First-principles data

O-covered Pt(111) surface, oxygen coverage 14.8 nm⁻² / RPBE on rescaled rev-vdW-DF2 geometries (remark: the same calculation in rev-vdW-DF2 missed its lab check on pure metals; metastable, as a structure with a displaced host atom lies over 1 eV lower) / layer adsorption energy per O atom, referenced to H2O(g) minus H2(g), exothermic negative: 2.44 eV
O-covered Ru(0001) surface, oxygen coverage 15.7 nm⁻² / rev-vdW-DF2 (remark: this method missed its lab check on pure metals) / layer adsorption energy per O atom, referenced to H2O(g) minus H2(g), exothermic negative: 0.05 eV
a layer of atomic O on the Al/Co-terminated CoAl(110) surface, 4.4 O atoms/nm² / rev-vdW-DF2 (remark: this method missed its lab check on pure metals) / layer adsorption energy per O atom, referenced to H2O(g) minus H2(g), exothermic negative: -1.06 eV